Computed values

Task: estimate the optB88-vdW result for the magnesium tin oxide MgSnO3 (space group R3m) (ε_biax = +2% in the (0001) plane).
Answer: energy relative to the unstrained structure 11.23 meV atom⁻¹ and mean biaxial stress (tension positive) 5.939 GPa

Task: estimate the MACE-MPA-0 (machine-learned potential) result for ordered AlP0.5As0.5 (space group P-4m2) (ε = +2% along [110], all other strain components zero).
Answer: energy relative to the unstrained structure 3.401 meV atom⁻¹ and uniaxial stress σ (positive in tension) 2.466 GPa

Q: What does DFT-PBEsol give for AlBN2 (space group P3m1) (-3% biaxial strain in the (0001) plane)?
A: The energy relative to the unstrained structure is 27.84 meV atom⁻¹ and the mean biaxial stress (tension positive) is -19.04 GPa.

Q: What does SevenNet-l3i5 (machine-learned potential) give for FePtNi (space group P3m1) (+1% biaxial strain in the (0001) plane)?
A: The energy relative to the unstrained structure is 2.497 meV atom⁻¹ and the mean biaxial stress (tension positive) is 2.836 GPa.

Q: What does PBE+D3(BJ) give for SnSSe (space group P3m1) (ε_[1-100] = +1.2%, uniaxial)?
A: The energy relative to the unstrained structure is 1.029 meV atom⁻¹ and the uniaxial stress σ (positive in tension) is 1.165 GPa.

Q: What does WC give for SnSeN2S (space group I-4m2) (ε_[110] = +1%, uniaxial)?
A: The energy relative to the unstrained structure is 0.378 meV atom⁻¹ and the uniaxial stress σ (positive in tension) is 0.940 GPa.

Task: estimate the PET-OMat-S (machine-learned potential) result for the silver lead tin selenide Ag2PbSnSe4 (space group I-4) (+1.12% shear deformation between [110] and [001]).
Answer: energy relative to the unstrained structure -0.226 meV atom⁻¹ and shearing stress -0.072 GPa

Task: estimate the r²SCAN+D3(BJ) result for zinc-blende AlP (space group F-43m) (ε_[110] = -1.5%, uniaxial).
Answer: energy relative to the unstrained structure 1.965 meV atom⁻¹ and uniaxial stress σ (positive in tension) -2.114 GPa

Q: What does MACE-MPA-0 (machine-learned potential) give for Cd5Zn2SSe6 (space group R3m) ((10-10) in-plane biaxial strain of +4.5%, no out-of-plane cell relaxation)?
A: The energy relative to the unstrained structure is 33.09 meV atom⁻¹ and the mean biaxial stress (tension positive) is 3.874 GPa.

Q: What does MACE-MPA-0 (machine-learned potential) give for M'-YTaO4 ((100) in-plane biaxial strain of +3%, no out-of-plane cell relaxation)?
A: The energy relative to the unstrained structure is 17.59 meV atom⁻¹ and the mean biaxial stress (tension positive) is 6.605 GPa.

Q: What does DFT (LDA) give for Mo2S3Se (space group P3m1) (-0.5% uniaxial strain along [11-20])?
A: The energy relative to the unstrained structure is 0.306 meV atom⁻¹ and the uniaxial stress σ (positive in tension) is -1.125 GPa.

Q: What does PET-MAD-S 1.6 (machine-learned potential) give for the aluminum zirconium carbide Al4Zr2C5 (space group R-3m) (ε_biax = +1.5% in the (0001) plane)?
A: The energy relative to the unstrained structure is 7.379 meV atom⁻¹ and the mean biaxial stress (tension positive) is 6.364 GPa.

Task: estimate the MACE-MPA-0 (machine-learned potential) result for a sheet of silver indium iodide AgInI2 (εxx = +1.6%, other strain components zero, x ∥ shortest lattice vector).
Answer: energy relative to the unstrained structure 0.488 meV atom⁻¹ and 2D uniaxial stress σ (positive in tension) 0.181 N/m

Task: estimate the MEAM (force field) result for CrFe2 (space group Fmmm) (+1% biaxial strain in the (001) plane, other dimensions held).
Answer: energy relative to the unstrained structure 3.130 meV atom⁻¹ and mean biaxial stress (tension positive) 4.131 GPa

Task: estimate the Stillinger-Weber (force field) result for CdHgSSe (space group R3m) ((0001) in-plane biaxial strain of -4.5%, no out-of-plane cell relaxation).
Answer: energy relative to the unstrained structure 50.59 meV atom⁻¹ and mean biaxial stress (tension positive) -7.309 GPa

Task: estimate the SevenNet-0 (machine-learned potential) result for Sr2HfTiO6 (space group Amm2) (-1% uniaxial strain along [010]).
Answer: energy relative to the unstrained structure 0.886 meV atom⁻¹ and uniaxial stress σ (positive in tension) -2.120 GPa

Q: What does SevenNet-l3i5 (machine-learned potential) give for ordered Ge0.75Sn0.25 (space group R3m) (ε_[11-20] = +3%, uniaxial)?
A: The energy relative to the unstrained structure is 3.645 meV atom⁻¹ and the uniaxial stress σ (positive in tension) is 1.450 GPa.

Q: What does DFT-PBE give for the rubidium sodium magnesium fluoride Rb3NaMg4F12 (space group Im-3m) ((111) in-plane biaxial strain of +2.25%, no out-of-plane cell relaxation)?
A: The energy relative to the unstrained structure is 5.998 meV atom⁻¹ and the mean biaxial stress (tension positive) is 3.267 GPa.

Q: What does MACE-MPA-0 (machine-learned potential) give for Sr2TiTaO6 (space group P4/mmm) (-3% uniaxial strain along [100])?
A: The energy relative to the unstrained structure is 11.75 meV atom⁻¹ and the uniaxial stress σ (positive in tension) is -10.18 GPa.

Q: What does SevenNet-l3i5+D3(BJ) (machine-learned potential) give for ordered Hf0.4Zr0.6O2 (space group R-3m) (ε_biax = +1.5% in the (11-20) plane)?
A: The energy relative to the unstrained structure is 5.753 meV atom⁻¹ and the mean biaxial stress (tension positive) is 5.611 GPa.

Task: estimate the PET-OMAD-S (machine-learned potential) result for the magnesium zinc oxide MgZn2O3 (space group Imm2) (ε_biax = -1.6% in the (001) plane).
Answer: energy relative to the unstrained structure 2.070 meV atom⁻¹ and mean biaxial stress (tension positive) -1.768 GPa

Task: estimate the DFT-PBEsol result for ordered WGe0.5Si1.5 (space group Amm2) (ε_biax = -3% in the (100) plane).
Answer: energy relative to the unstrained structure 49.79 meV atom⁻¹ and mean biaxial stress (tension positive) -20.31 GPa

Q: What does DFT-r2SCAN give for the niobium tungsten oxide NbWO4 (space group Cmmm) (ε = -2.4% along [100], all other strain components zero)?
A: The energy relative to the unstrained structure is 14.69 meV atom⁻¹ and the uniaxial stress σ (positive in tension) is -17.72 GPa.

Task: estimate the PET-MAD-S 1.6 (machine-learned potential) result for tetragonal WO3 (space group P4/nmm) (ε_biax = -0.8% in the (001) plane).
Answer: energy relative to the unstrained structure 2.141 meV atom⁻¹ and mean biaxial stress (tension positive) -3.087 GPa